Computed values

crystal & symmetry & case & method & remark & magnetic moment [μB/atom] \\
\hline
Ti-Fe-Rh compound TiFe2Rh & No. 216 & (110) slab, 8.3 Å thick layer & WC & doubtful & 1.1 \\
Sc2Co3In & P63/mmc & - & HSE06 hybrid DFT & doubtful: it relaxed to a cell whose proportions differ from the given one's by over 8% & 0.7 \\
Fe7Pt6 & R-3m & (10-11) surface, 12.2 Å film & r2SCAN meta-GGA & - & 1.8 \\
NbCr2Se6 & C2/m & sheet, 1 layer & rVV10 & - & 0.6 \\